Computed values

Calculations on an O atom (bonded to 1 In, 2 Ga and 1 Zn; to 1 In, 1 Ga and 1 Zn without the defect; 3.38 Å from the defect) at an O vacancy (charge 0; the missing O was bonded to 1 In, 2 Ga and 1 Zn; nearest metals Zn at 1.7 Å, Ga at 1.8 Å, Ga at 1.9 Å, In at 2.5 Å and Zn at 3.7 Å) in reduced-density amorphous InGaZnO4 (ρ = 5.24 g cm⁻³) with LAK on r2SCAN geometries (remark: such values missed their lab check; a learned potential made the glass) yield a quadrupole coupling C_Q of ¹⁷O of -1.58 MHz.